Calculated properties

We ran r²SCAN on CsGdW₂O₈ (P3̄m1, #164) and found that its average Bader volume per Cs atom is 36.9 Å³, its average Bader volume per Gd atom is 15.0 Å³, its average Bader volume per W atom is 12.3 Å³ and its average Bader volume per O atom is 20.2 Å³.
When La₄Mg (I4/mmm, #139) is calculated with r²SCAN, the Im ε_inter at ħω = 3 eV is 9.0 and the Im ε_inter at ħω = 5 eV is 3.1.
When Ba3BiFe2O8 (P-3m1) is calculated with r²SCAN+U, the average Bader volume per Ba atom is 24.5 Å³, the average Bader volume per Bi atom is 14.6 Å³, the average Bader volume per Fe atom is 9.6 Å³ and the average Bader volume per O atom is 15.8 Å³.
When TiNi4Ga (C2/m) is calculated with r²SCAN, the bare conduction-electron plasma energy E_p is 3.82 eV, the minimum unscreened ħω_p over polarizations is 3.43 eV, the energy of the lowest-lying plasmon is 15.16 eV, the solar energy absorption of an opaque layer is 41 %, the fraction of daylight transmitted by a 10-nm-thick film is 18 % and the width of the hyperbolic region is 0.00 eV.
When C₇H₇N₃O₂S (P1̄, #2) is calculated with r²SCAN+rVV10, the E(VB) − E(VB−1) is 0.01 eV.
When AlSiAs₃ (Pnma, #62) is calculated with r²SCAN, the CBM effective mass is 0.28 m_e.
When LaY₂Ni₉ (R3̄m, #166) is calculated with r²SCAN, the resistivity–mean free path product along the worst axis is 19.7 ×10⁻¹⁶ Ω m² and the transport spin polarization P_t is 18 %.
We ran r²SCAN on Ir2ZrSn (P63/mmc) and found that its Drude plasma energy ħΩ_p is 4.35 eV, its v_F,rms is 4.55 ×10⁵ m/s, its figure of merit ρ_0λ is 13.3 ×10⁻¹⁶ Ω m², its plasma frequency along the direction where it is lowest is 3.43 eV, its ħω_p (max) is 4.75 eV and its resistivity × MFP along the best axis is 11.7 ×10⁻¹⁶ Ω m².
We ran r²SCAN on Nb4MoRu3 (Pmmm) and found that its mean ε2 over 800–2500 nm (interband only, no Drude term) is 46.
When Sr2Pd6Si (R-3m) is calculated with r²SCAN (remark: metallic, and in good metals electrons carry most of the heat), the B/G ratio is 3.45, the longitudinal acoustic velocity is 4.21 km s⁻¹, the shear-wave speed c_s is 1.92 km s⁻¹, the v_m is 2.17 km s⁻¹, the Debye temperature θ_D is 244 K and the minimum lattice contribution to the thermal conductivity is 0.64 W/(m·K).
When YCo₄ (I4/mmm, #139) is calculated with r²SCAN, the density of electronic states at ε_F is 0.66 per eV per atom.
When NiInTe₂ (I4̄2d, #122) is calculated with r²SCAN+rVV10, the absolute value of the nuclear quadrupole coupling constant of indium is 36.0 MHz, the highest NQR transition frequency for In is 6.01 MHz, the EFG V_zz (Te) is -20.7 ×10²¹ V/m² and the η_Q(Te) is 0.45.
When SbB₂O₄F (P3₂, #145) is calculated with r²SCAN shifted to the HSE06 gap, the n_∞ is 1.86, the optical permittivity ε_opt is 3.45, the refractive index at 589 nm is 1.89, the static electronic birefringence is 0.046, the refractive-index anisotropy at 589 nm is 0.050 and the Abbe value is 38.
We ran r²SCAN on Ca₅GaAl₄Si₅ (P6̄m2, #187) and found that its density of electronic states at ε_F is 0.38 per eV per atom.
We ran r²SCAN+rVV10 on LaAgTeSe (P2₁/c, #14) and found that its bulk modulus B_0 is 57 GPa.
When columbite-type MgV2O6 (Pbcn) is calculated with r²SCAN, the number of electrons in occupied 3d states per V atom is 2.8, the occupied V 3d band centre relative to the VBM is -3.47 eV, the number of electrons in occupied 2p states per O atom is 4.9 and the occupied O 2p band centre relative to the VBM is -2.53 eV.